MoTl2F5 (Pnma)
functional: r²SCAN+U
mean surface energy of the equilibrium morphology: 0.29 J/m²
Wulff area fraction of the main facet family: 31 %
ECS flatness: 1.187
particle elongation (Gibbs–Wulff construction): 1.47
sphericity of the Wulff shape: 0.90
ΔEf (5 nm particle): -2.361 eV atom⁻¹

Ni7Mg24LiO32 (P4/mmm)
functional: r²SCAN+U
compression modulus: 173 GPa

HgBiO3 (R-3c)
functional: DFT-r2SCAN
compression modulus: 130 GPa

TaRuSr2O6 (C2/m)
functional: DFT-r2SCAN
maximum atomic magnetic moment μ_max: 0.61 Bohr magnetons
Js: 0.09 T
magnitude of the spin polarisation of the Fermi-level density of states: 100 %
energy change from FM to the most stable non-FM ordering: 40 meV per magnetic atom